DFT results

a V_O–N pair near the orthorhombic HfO2(100)/amorphous SiO2 heterointerface (0.3 Å from interface 1, on the orthorhombic HfO2 side) was studied in DFT-r2SCAN (remark: one site in one model; the defect moves or rebonds away from this site; includes a wider rearrangement of the stack; the same calculation in HSE06 missed its lab check), where its (+5/0) charge transition level above the VBM of orthorhombic HfO2 equals 1.33 eV and its (+5/-1) charge transition level above the VBM of orthorhombic HfO2 equals 1.35 eV.